a free-standing (110) film of 8 cation layers cut from monoclinic (P21/c) HfO2, with 1 H2O taken up on each face per 38 Å² cell
functional: r2SCAN+rVV10
remark: not checked against measurements
interlayer relaxation between cation layers 1 and 2 relative to the bulk (numbered from the surface, averaged over both faces): -11.1 %
interlayer relaxation between cation layers 2 and 3 relative to the bulk (numbered from the surface, averaged over both faces): 4.7 %
interlayer relaxation between cation layers 3 and 4 relative to the bulk (numbered from the surface, averaged over both faces): -3.1 %
interlayer relaxation between cation layers 4 and 5 relative to the bulk (numbered from the surface, averaged over both faces): 1.9 %

freestanding (110)-oriented monoclinic ZrO$_{2}$ (P21/c) thin film with a thickness of 8 cation layers, adsorbate-free
functional: r2SCAN+rVV10
remark: this method missed its lab check
interlayer relaxation between cation layers 1 and 2 relative to the bulk (numbered from the surface, averaged over both faces): -16.5 %
interlayer relaxation between cation layers 2 and 3 relative to the bulk (numbered from the surface, averaged over both faces): 7.4 %
interlayer relaxation between cation layers 3 and 4 relative to the bulk (numbered from the surface, averaged over both faces): -5.4 %
interlayer relaxation between cation layers 4 and 5 relative to the bulk (numbered from the surface, averaged over both faces): 3.2 %

freestanding (010)-oriented monoclinic Hf$_{0.5}$Zr$_{0.5}$O$_{2}$ (P21/c) thin film with a thickness of 6 cation layers, ordering: alternating Hf/Zr planes, in-plane lattice: relaxed, areas: as cut, adsorbates: none
functional: r2SCAN+rVV10
remark: this method missed its lab check
(d_1,2 − d$_{bulk}$)/d$_{bulk}$ for cation planes numbered from the face with higher E$_{vac}$: -7.0 %
(d_2,3 − d$_{bulk}$)/d$_{bulk}$ for cation planes numbered from the face with higher E$_{vac}$: 2.8 %
(d_3,4 − d$_{bulk}$)/d$_{bulk}$ for cation planes numbered from the face with higher E$_{vac}$: 0.1 %
(d_4,5 − d$_{bulk}$)/d$_{bulk}$ for cation planes numbered from the face with higher E$_{vac}$: 2.6 %
(d_5,6 − d$_{bulk}$)/d$_{bulk}$ for cation planes numbered from the face with higher E$_{vac}$: -6.9 %